First-principles data

Zn7P10 [Fdd2, no. 43], Ge substitutional on P, 16b site (0.05, 0.37, 0.6); r²SCAN with HSE06 band edges; transition level above valence band (+1/0): 0.50 eV; transition level below conduction band (+1/0): 1.61 eV; transition level above valence band (0/-1): 0.59 eV; transition level below conduction band (0/-1): 1.52 eV
Cd2Sn2SbP3 [C2], (001) surface, ending in half a plane of Sb over Cd, from the bulk band edges; r²SCAN+rVV10; ionization energy: 4.6 eV
W7MoSe16 [P-6m2, no. 187], Se self-interstitial, in the growth limit that most favours this defect; r²SCAN+rVV10 with HSE06 band edges (remark: further charges may be stable); formation energy with Fermi level in mid gap: 3.77 eV
MgHf2O5 [Cmcm, no. 63], Mg-on-Hf antisite; r²SCAN with HSE06 band edges (remark: further charges may be stable); unpaired electrons (charge 0): 0.00; unpaired electrons (charge -1): 1; unpaired electrons (charge -2): 0.00